Calculated properties

shorted PbTiO3 FeCAP (P4mm phase, (001) orientation) with VO2-terminated SrVO3(001) on both sides, monodomain ferroelectric of 17 cation planes with PbO terminations, cubic-perovskite-type SrVO3 epitaxially strained to it, atomically sharp interfaces | r²SCAN+rVV10 (remark: this method missed its lab check; carriers spilled into the film in r2SCAN+rVV10, so barriers and fields reflect a pinned band edge, not the interface; includes any change in the interface's bonding) | change in the electron barrier on polarization switching (pointing away from the electrode minus toward it) 1.15 eV | change in the electron barrier on polarization switching (pointing away from the electrode minus toward it, scaled to a thick film) 1.47 eV | effective screening length 0.071 Å
indium-doped wurtzite GaN (33.3% of cation sites), (0001) growth plane, -3% biaxial strain, disorder represented by a single quasi-random Ga32In16N48 supercell | HSE06 on r²SCAN+rVV10 geometries (remark: this method missed its lab check) | calculated band gap (counting any defect levels) 2.14 eV
Ir(111) with a terrace Cl coverage of 5.9 nm⁻², etch step *IrCl2 + *Cl → IrCl3(g) (the Ir is an adatom, and takes Cl from the terrace), cell area 1.02 nm² | rev-vdW-DF2//r²SCAN+rVV10 (remark: not checked against measurements; the open-shell product is less sure) | overall barrier (largest rise from any state to a later one, desorption included) 4.28 eV
hydroxylated monoclinic HfO2(001), with 7.6 bridging OH per nm², reaction O-H* + O-HfCl3* → (O)2HfCl2* + HCl (later ligand exchange; following O-H* + HfCl4 → O-HfCl3* + HCl; the grafted Hf is bonded to two O and one OH of the surface; one surface proton has also moved), 1.06 nm² cell | r²SCAN+rVV10 (remark: may be largely strain) | zero-point correction to the reaction energy (to the separated products) -0.11 eV
clean Ta(110), ordered monolayer of the carboxylic acid C19H38O2 (R-COOH → RCOO* + ½ H2, R = octadecyl), surface density 5.21 molecules per nm², 2 in each cell | optB88-vdW on rev-vdW-DF2 geometries (remark: not checked against measurements; a carboxylate has bent over, and binds through its carbon too) | reaction energy per molecule (from the uncoated surface and the gas, negative if favourable) -4.99 eV
ferroelectric LiTaO3, In on the Ta site (In(Ta)) | DD-RSH-CAM | distance from the In atom to its nearest neighbour, O (charge -2) 2.08 Å | displacement of the In atom from the lattice site (charge -2) 0.02 Å
bare TiN(100) versus amorphous SiO2 with 4.1 OH per nm², initial uptake of bis(cyclopentadienyl)ruthenium after the inhibitor aniline (100 Pa; a layer with a one-molecule gap in each cell wherever it stays), precursor at 10 Pa | transition-state theory on optB88-vdW//r²SCAN+rVV10 (no better than guessing on published processes) (remark: r2SCAN+rVV10 missed its lab check on sticking probabilities; first steps on ideal surfaces, not a film's selectivity; one patch of a glass that a learned potential made; the limits are for a further step that takes 1 s or no time; the slab has a lower form; this approach missed its lab check on selectivity; uptake on TiN(100) is rough) | lower limit of log10 of the uptake rate on TiN(100) over that on SiO2 (250 °C) 10.5 | upper limit of log10 of the uptake rate on TiN(100) over that on SiO2 (250 °C) 11.6
amorphous In-Zn oxide (In:Zn = 5:1), O atom (neighbours In at 2.19 Å (which has 5 O), In at 2.19 Å (6 O), In at 2.23 Å (4 O), In at 2.38 Å (6 O); 2.92 Å from the defect) at an O vacancy (charge +1; the missing O was bonded to 4 In; nearest metals In at 1.9 Å, In at 2.1 Å, In at 2.4 Å, In at 2.9 Å and In at 3.7 Å) | r2SCAN meta-GGA (remark: not checked against measurements; a learned potential made the glass; it may ionize in a larger cell; this form is never the stable one in HSE06) | isotropic ¹⁷O hyperfine coupling -80.0 MHz | principal ¹⁷O hyperfine value (smallest in size) -68.0 MHz | principal ¹⁷O hyperfine value (middle in size) -69.0 MHz | principal ¹⁷O hyperfine value (largest in size) -102 MHz
bare Cu2O(111), ordered monolayer of the thiol C12H10S (R-SH → RS* + H*, R = biphenyl-4-yl, H* on a surface anion), 3.23 molecules per nm², 1 per cell | rev-vdW-DF2 (remark: this kind of calculation missed its lab check; a non-stoichiometric surface may be more stable; includes a rearrangement of the surface) | monolayer thickness (from the uncoated surface's top atom to the molecules', not counting H) 7.1 Å
monoclinic Hf0.5Zr0.5O2 (P21/c) with uncompensated O vacancies on 4.69% of O sites, fully relaxed, single Hf16Zr16O61 SQS | r²SCAN+rVV10 (remark: not checked against measurements) | shortest edge of the pseudocubic cell 5.097 Å | middle edge of the pseudocubic cell 5.215 Å | longest edge of the pseudocubic cell 5.232 Å
bare Ru(0001) versus methylated amorphous SiO2 (a model of SiOCH), with 2.8 Si-CH3 and 1.4 OH per nm², initial uptake of bis(ethylcyclopentadienyl)ruthenium after the inhibitor hexafluoroacetylacetone (enol) (100 Pa; a layer with a one-molecule gap in each cell wherever it stays), precursor at 10 Pa | transition-state theory on r²SCAN+rVV10 (no better than guessing on published processes) (remark: this method missed its lab check on sticking probabilities; first steps on ideal surfaces, not a film's selectivity; one patch of a glass that a learned potential made; the slab may have a lower form; this approach missed its lab check on selectivity; uptake on Ru(0001) may be too high; uptake on SiOCH may be too high) | log10 of the uptake rate on Ru(0001) over that on SiOCH (250 °C) 18.6 | log10 of the uptake rate on Ru(0001) over that on SiOCH (350 °C) 15.6
silicon nitride wet-etch step in which aqueous H3O⁺ breaks the Si-N bond of the model cluster Si(NH2)2(OH)-NH2 by acid hydrolysis, 3 extra explicit H2O, [etchant] = 1 M, associative pathway | PBE0-D3(BJ)/SMD//B3LYP-D4 (remark: this method missed its lab check) | Gibbs energy of the reactant complex relative to the separated reactants (25 °C) -27.9 kJ/mol | Gibbs energy of the first transition state relative to the separated reactants (Si-O forms, 25 °C) -2.2 kJ/mol | Gibbs energy of the second transition state relative to the separated reactants (3 H transfers, 25 °C) -12.7 kJ/mol | Gibbs energy of the second intermediate relative to the separated reactants (adduct, 25 °C) -85.9 kJ/mol | Gibbs energy of the third transition state relative to the separated reactants (Si-N breaks, 25 °C) -52.1 kJ/mol | Gibbs energy of the product complex relative to the separated reactants (25 °C) -126.2 kJ/mol